When adsorbed S* on the (0001) facet of hexagonal Ru [#194] (hcp-hollow S midway across the terrace with 3 bonds to terrace Ru, line density 1 S per 8.1 Å of step, close-packed B step (triangular riser), non-reconstructed (01-19) vicinal face, A-B step alternation, 10.5 Å mean terrace width) is calculated with DFT (PBEsol), the height above the unrelaxed terrace is 1.60 Å and the shortest S-Ru distance is 2.28 Å.